First-principles data

Within harmonic transition-state theory on r2SCAN+rVV10//rev-vdW-DF2, the elementary step CCHCH2CCCHCHC* → CCH2CHC* + CCHCHC* on Rh(211) at an O precoverage of 5.6 nm⁻² (1.07 nm² cell) (remark: the same calculation in rev-vdW-DF2 missed its lab check on clean surfaces' barriers; the surface itself rearranges; the layer rearranges into a higher form than its reference, and a lower one may exist; the barrier may be too high, as the path starts above the reactants' lowest state; the saddle has no imaginary mode on a rigid slab; the search may have missed a lower arrangement of the layer; the slab's lower magnetic state isn't used) is found to have a log10 of the forward rate constant in s⁻¹ (200 °C) of -3.1, a log10 of the forward rate constant in s⁻¹ (300 °C) of -0.2 and a log10 of the forward rate constant in s⁻¹ (400 °C) of 1.8.
Within harmonic transition-state theory on RPBE//rev-vdW-DF2, the loss of SiI2 from cyclo[C(CH2CH3)(SiI2)CHCHCHCH](a) to give EtCp(a) + SiI2(a) on CoSi2 (Co/Si-terminated (110) surface) is found to have a log10 of the forward rate constant in s⁻¹ (200 °C) of 11.0, a log10 of the forward rate constant in s⁻¹ (300 °C) of 11.7 and a log10 of the forward rate constant in s⁻¹ (400 °C) of 12.2.
the reaction Si3H8* → SiH3SiH2SiH2* + H* on Si-terminated MnP-type RhSi(011) (axes b < a < c) precovered with 12.6 Si per nm² (1.58 nm² cell) was studied in harmonic transition-state theory on RPBE//rev-vdW-DF2 (remark: the search may have missed a lower arrangement of the layer; the reactant is unbound in this method, so this means little), where its log10 of the forward rate constant in s⁻¹ (200 °C) equals 8.3, its log10 of the forward rate constant in s⁻¹ (300 °C) equals 8.9 and its log10 of the forward rate constant in s⁻¹ (400 °C) equals 9.3.
Within harmonic transition-state theory on RPBE//rev-vdW-DF2, the reaction HCOOH* → HCOO* + H* on Ru(0001) precovered with 5.9 Cl per nm² (1.02 nm² cell) is found to have a log10 of the forward rate constant in s⁻¹ (200 °C) of 9.2, a log10 of the forward rate constant in s⁻¹ (300 °C) of 9.8, a log10 of the forward rate constant in s⁻¹ (400 °C) of 10.3 and a log10 of the backward rate constant in s⁻¹ (300 °C, per site at unit coverages) of 6.0.